4Ha-niobium(IV) selenide, As at the Se position (site 4 of 4), 1 of 24 replaced
functional: BEEF-vdW
substitution energy: 1.56 eV

RaB₂SnO₆ [R3̄], P at the O position, 1 of 18 replaced
functional: rMS-RPBEl
remark: doubtful: it includes the strain energy of another functional's geometry
substitution energy: 5.66 eV

TiAl [P3m1], Nb substituting for Ti (site 1 of 5), 1 in 20
functional: r2SCAN-L
remark: doubtful: it includes the strain energy of another functional's geometry
substitution energy: 0.23 eV

TiZr₂GeO₈ [P2], Al at the Ge position, 1 of 4 replaced
functional: HSE06
substitution energy: -1.19 eV

KCsSb₃ [Fmmm], Rb at the K position, 1 of 6 replaced
functional: PET-OMat-S (machine-learned potential)
substitution energy: -0.04 eV

germanium disulphide [I4̄2d], Cd at the Ge position, 1 of 10 replaced
functional: MACE-MPA-0+D3(BJ) (machine-learned potential)
substitution energy: 1.78 eV

Cd5HgS4Te2 [P1], Se substituting for S (site 3 of 4), 1 in 16
functional: HSE06
substitution energy: -0.08 eV

Zn₂MgSr₅ [Fmmm], Zr at the Sr position (9-fold site), 1 of 20 replaced
functional: r2SCAN
substitution energy: 1.48 eV

CaScBi2 [R-3m], Sn substituting for Bi, 1 in 14
functional: HSE06
substitution energy: 0.00 eV

HfZr2S4Se2 [P3m1], La substituting for Hf, 1 in 4
functional: r2SCAN+D3(BJ)
remark: doubtful
substitution energy: 0.97 eV

β-Al2TiO5 [Cmcm], Pd substituting for Ti, 1 in 6
functional: r2SCAN+D3(BJ)
substitution energy: 9.76 eV

C15 Cr₂Nb, In at the Cr position, 1 of 16 replaced
functional: r2SCAN
substitution energy: 0.77 eV

FeRuCaP₂ [I4̄m2], Te at the P position, 1 of 10 replaced
functional: PET-OMat-S (machine-learned potential)
substitution energy: 1.99 eV

La2RhSi3 [P6/mmm], Al substituting for Si, 1 in 12
functional: r2SCAN+SOC
remark: doubtful: it includes the strain energy of another functional's geometry
substitution energy: 0.79 eV

wolfram [Im3̄m], substitutional Ta impurity, 1 of 32 replaced
functional: AM05
remark: doubtful: it includes the strain energy of another functional's geometry
substitution energy: -0.47 eV

Cu₃Sr₂O₅ [Cmmm], Ca at the Sr position, 1 of 8 replaced
functional: HSE06
remark: doubtful: it includes the strain energy of another functional's geometry
substitution energy: -0.07 eV

YCu2Zn3 [P6/mmm], Au substituting for Cu, 1 in 12
functional: mBEEF
remark: doubtful: it includes the strain energy of another functional's geometry
substitution energy: -0.73 eV

Y₈CGe₃Te₄ [R3̄m], As at the Ge position, 1 of 6 replaced
functional: r2SCAN+rVV10
substitution energy: -1.88 eV

Ga₄Co₃Mn [P4/mmm], Fe at the Co position (8-fold site), 1 of 12 replaced
functional: PET-OMat-S (machine-learned potential)
substitution energy: 0.39 eV

cation-ordered rock-salt trilithium niobate, Sr at the Nb position, 1 of 4 replaced
functional: r2SCAN
substitution energy: 9.63 eV

In₃Sr₂ [C2/m], Cd at the In position (9-fold site), 1 of 18 replaced
functional: r2SCAN
substitution energy: 0.38 eV

Ga₂MoTi₃ [P4/mmm], In at the Ga position, 1 of 8 replaced
functional: HSE06
substitution energy: 0.75 eV

barium carbodiimide [R3̄c], B at the C position, 1 of 12 replaced
functional: PET-OMat-S+D3(BJ) (machine-learned potential)
substitution energy: 0.49 eV

SrCuO2 [Cmcm], In substituting for Sr, 1 in 8
functional: optB88-vdW
remark: doubtful: it includes the strain energy of another functional's geometry
substitution energy: 4.36 eV